First-principles data

PBEsol on HSE06 geometries run on rutile GeO2 [P42/mnm], vacancy of O, charge +1, spin 1/2, about C2v symmetry, nucleus: O with 3 Ge at 1.88 to 1.90 Å, 1.9 Å from the atom with the most spin, mean of 4 alike (remark: this charge is never the stable one) finished: isotropic ¹⁷O hyperfine coupling a = -42.3 MHz, axial ¹⁷O hyperfine coupling b (A∥ = a + 2b) = -4.75 MHz, quadrupole coupling eQVzz/h of ¹⁷O = 7.81 MHz, net spin on the atom (in its Voronoi cell) = 0.037 electrons
DD-PBE0 on HSE06 geometries run on quartz (silicon dioxide) [P3_221, no. 154], complex formed by an interstitial H atom and O-site N, charge -1, spin 1/2, about C1 symmetry, nucleus: O with 2 Si at 1.60 to 1.68 Å, 2.73 Å from the atom with the most spin (remark: this charge is never the stable one) finished: isotropic ¹⁷O hyperfine coupling a = -125 MHz, axial ¹⁷O hyperfine coupling b (A∥ = a + 2b) = -13.1 MHz, quadrupole coupling eQVzz/h of ¹⁷O = -5.07 MHz, net spin on the atom (in its Voronoi cell) = 0.096 electrons
DD-PBE0 on HSE06 geometries run on monoclinic HfO2 [P21/c], Si on Hf's site next to interstitial H, charge 0, spin 1/2, about C1 symmetry, nucleus: O with 3 Hf at 2.10 to 2.18 Å, 2.55 Å from the atom with the most spin (remark: this charge is never the stable one) finished: isotropic ¹⁷O hyperfine coupling a = -23.9 MHz, axial ¹⁷O hyperfine coupling b (A∥ = a + 2b) = -5.11 MHz, quadrupole coupling eQVzz/h of ¹⁷O = 0.96 MHz, net spin on the atom (in its Voronoi cell) = 0.040 electrons
PBEsol on HSE06 geometries run on ZnO (zinc(II) oxide), complex formed by an interstitial H atom and O-site N, charge +1, spin 1/2, about Cs symmetry, nucleus: O with 4 Zn at 1.91 to 2.00 Å, 3.23 Å from the atom with the most spin, mean of 2 alike finished: isotropic ¹⁷O hyperfine coupling a = -1.31 MHz, axial ¹⁷O hyperfine coupling b (A∥ = a + 2b) = -5.05 MHz, quadrupole coupling eQVzz/h of ¹⁷O = -0.72 MHz, net spin on the atom (in its Voronoi cell) = 0.029 electrons
DFT-HSE06 run on ZrSiO4 [I41/amd], vacancy of Zr, charge -3, spin 1/2, about Cs symmetry, nucleus: O with 1 Si at 1.63 Å and 2 Zr at 2.13 to 2.32 Å, 2.86 Å from the atom with the most spin, mean of 2 alike (remark: this charge is never the stable one; the state is in doubt) finished: isotropic ¹⁷O hyperfine coupling a = -3.85 MHz, axial ¹⁷O hyperfine coupling b (A∥ = a + 2b) = -3.58 MHz, net spin on the atom (in its Voronoi cell) = 0.018 electrons, net s spin on the atom (in its PAW sphere) = 0.001 electrons, net p spin on the atom (in its PAW sphere) = 0.017 electrons
DFT-HSE06 run on monoclinic gallia, interstitial N atom, charge +1, spin 1, about Cs symmetry, nucleus: O with 1 N at 1.22 Å and 1 Ga at 2.01 Å, 1.22 Å from the atom with the most spin finished: isotropic ¹⁷O hyperfine coupling a = -31.8 MHz, axial ¹⁷O hyperfine coupling b (A∥ = a + 2b) = 29.9 MHz, quadrupole coupling eQVzz/h of ¹⁷O = -6.23 MHz, field-gradient asymmetry η = 0.20, net spin on the atom (in its Voronoi cell) = 0.635 electrons, net s spin on the atom (in its PAW sphere) = 0.011 electrons
PBEsol on HSE06 geometries run on α-aluminium oxide, interstitial Cu atom, charge 0, spin 1/2, about C1 symmetry, nucleus: O with 4 Al at 1.84 to 2.10 Å and 1 Cu at 2.35 Å, 2.1 Å from the atom with the most spin (remark: this charge is never the stable one) finished: isotropic ¹⁷O hyperfine coupling a = -146 MHz, axial ¹⁷O hyperfine coupling b (A∥ = a + 2b) = -11.2 MHz, net spin on the atom (in its Voronoi cell) = 0.085 electrons
r2SCAN on HSE06 geometries run on HfZrO4 (HZO) [Pc, no. 7], Hf-site Fe, polar orthorhombic phase, Hf and Zr in alternate (001) planes, charge 0, spin 3, about C1 symmetry, nucleus: O with 1 Fe at 2.08 Å, 2 Zr at 2.11 to 2.24 Å and 1 Hf at 2.23 Å, 2.08 Å from the atom with the most spin (remark: a lower, rearranged state exists; in a test radical the isotropic part was over 25% off the all-electron value) finished: isotropic ¹⁷O hyperfine coupling a = -9.53 MHz, axial ¹⁷O hyperfine coupling b (A∥ = a + 2b) = -2.62 MHz
PBEsol on HSE06 geometries run on InGaZnO4 (IGZO) [P2/m, no. 10], Ga-site Mn, Ga and Zn ordered in rows, charge +1, spin 3/2, about Cs symmetry, nucleus: O with 1 Mn at 1.78 Å and 2 Zn at 2.04 Å, 1.78 Å from the atom with the most spin finished: isotropic ¹⁷O hyperfine coupling a = -2.31 MHz, axial ¹⁷O hyperfine coupling b (A∥ = a + 2b) = 6.43 MHz, quadrupole coupling eQVzz/h of ¹⁷O = -5.74 MHz, net spin on the atom (in its Voronoi cell) = 0.073 electrons
DFT-HSE06 run on monoclinic ZrO2 [P21/c], C on O's site next to a vacancy of O, charge +1, spin 1/2, on the O site with 4 Zr at a mean 2.21 Å and the O site with 3 Zr at a mean 2.09 Å, about C1 symmetry, nucleus: O with 3 Zr at 2.03 to 2.19 Å, 3.05 Å from the atom with the most spin (remark: this charge is never the stable one) finished: isotropic ¹⁷O hyperfine coupling a = -4.61 MHz, axial ¹⁷O hyperfine coupling b (A∥ = a + 2b) = -3.80 MHz, quadrupole coupling eQVzz/h of ¹⁷O = 0.77 MHz, field-gradient asymmetry η = 0.48, net spin on the atom (in its Voronoi cell) = 0.022 electrons, net s spin on the atom (in its PAW sphere) = 0.001 electrons
r2SCAN on HSE06 geometries run on rutile TiO2 [P42/mnm], Al on Ti's site next to a vacancy of O, charge 0, spin 1/2, about C1 symmetry, nucleus: O with 1 Al at 1.76 Å and 2 Ti at 1.84 to 2.01 Å, 2.01 Å from the atom with the most spin (remark: in a test radical the isotropic part was over 25% off the all-electron value) finished: isotropic ¹⁷O hyperfine coupling a = 1.76 MHz, axial ¹⁷O hyperfine coupling b (A∥ = a + 2b) = -0.91 MHz
DD-PBE0 on HSE06 geometries run on HfSiO4 [I41/amd], Al on Si's site, charge +1, spin 1, about C2 symmetry, nucleus: O with 1 Al at 1.79 Å and 2 Hf at 2.19 to 2.36 Å, with the most spin, mean of 2 alike (remark: a lower, rearranged state exists) finished: isotropic ¹⁷O hyperfine coupling a = -24.5 MHz, axial ¹⁷O hyperfine coupling b (A∥ = a + 2b) = -63.0 MHz, quadrupole coupling eQVzz/h of ¹⁷O = -14.6 MHz, net spin on the atom (in its Voronoi cell) = 0.856 electrons
DD-PBE0 on HSE06 geometries run on sinoite (disilicon dinitride oxide), complex formed by an interstitial H atom and antisite N on the O sublattice, charge -1, spin 1/2, about Cs symmetry, nucleus: O with 2 Si at 1.62 Å, 3.44 Å from the atom with the most spin (remark: this charge is never the stable one) finished: isotropic ¹⁷O hyperfine coupling a = -28.2 MHz, axial ¹⁷O hyperfine coupling b (A∥ = a + 2b) = -4.03 MHz, quadrupole coupling eQVzz/h of ¹⁷O = -5.39 MHz, net spin on the atom (in its Voronoi cell) = 0.070 electrons